r2SCAN+rVV10 predicts that cubic Cs2AgAuCl6 (#225) has an absorption of a small sphere in water (400 to 700 nm) of 15 μm²/μm³ and an absorption of a small sphere in water (700 to 1350 nm) of 39 μm²/μm³.